Computed values

Na<sub>2</sub>VOF<sub>4</sub> [C2/c] by r²SCAN+U -> other spins edge below the valence band top 2.53 eV, other spins edge above the conduction band bottom 0.78 eV
Cu<sub>2</sub>NiMn<sub>3</sub>(PO<sub>4</sub>)<sub>6</sub> [P1] by r²SCAN+U -> formation energy -2.0 eV/atom
CrHf2S4 [C2/m] by r2SCAN meta-GGA -> formation energy -1.5 eV/atom
C<sub>13</sub>H<sub>12</sub>Br<sub>2</sub>N<sub>2</sub>OZn [P-1] by r²SCAN+rVV10 -> field gradient Vzz (Zn) 4.09 ×10²¹ V/m², field gradient's asymmetry (Zn) 0.49, quadrupole coupling size (Zn) 12.1 MHz, highest NQR line (Zn) 3.48 MHz, field gradient Vzz (O) 24.0 ×10²¹ V/m², field gradient's asymmetry (O) 0.38
TlCdMoF6 [P-31c] by r²SCAN+U -> electron mass (in the ab plane) 0.69 m_e, electron mass (along c) 0.77 m_e
BaCa2MnCl8 [P2/m] by r²SCAN+U+rVV10 -> electron mass (along b) 1.5 m_e, electron mass (at 18° from [101]) 4.9 m_e, electron mass (at 17° from [10−1]) 11 m_e
BaGdO3 [R-3c] by HSE06 hybrid DFT -> calculated band gap 0.0 eV
SrCa<sub>3</sub>Ru<sub>4</sub>O<sub>12</sub> [Pm] by r2SCAN meta-GGA -> formation energy -2.1 eV/atom
K<sub>2</sub>BeSnSe<sub>4</sub> [I-4] by r²SCAN+rVV10 -> field gradient Vzz (Se) 30.8 ×10²¹ V/m², field gradient's asymmetry (Se) 0.27
La5Ge3Se [P63/mcm] by r2SCAN meta-GGA -> states at the Fermi level 0.56 per eV per atom
Cu<sub>4</sub>CoBr<sub>6</sub>F [Cm] by r²SCAN+U -> states at the Fermi level per eV per atom of its element (Cu 3d) 1.38, states at the Fermi level per eV per atom of its element (Co 3d) 0.068, states at the Fermi level per eV per atom of its element (Br 4p) 0.41, states at the Fermi level per eV per atom of its element (F 2p) 0.17
Ta<sub>3</sub>Te<sub>2</sub> [I4/mmm] by r²SCAN+rVV10 -> interband ε2 (3 eV) 13, interband ε2 (5 eV) 13
Ag<sub>4</sub>Au<sub>3</sub>Zn [Immm] by r2SCAN meta-GGA -> interband ε2 (3 eV) 3.7, interband ε2 (5 eV) 4.0
CsSb<sub>4</sub>O<sub>6</sub>Br [P6/mmm] by HSE06 hybrid DFT -> calculated least direct gap 4.00 eV, calculated band gap with spin-orbit coupling 3.74 eV, calculated least direct gap with spin-orbit coupling 3.90 eV
Rb2HgBr [Cmcm] by r²SCAN+rVV10 -> wavelength (dip in reflectance) 440 nm, reflectance (dip in reflectance) 5 %
FrDyTe<sub>4</sub> [P4/nbm] by r²SCAN+rVV10 shifted to the HSE06 gap -> refractive index at 589 nm (across c) 4.44, refractive index at 589 nm (along c) 2.63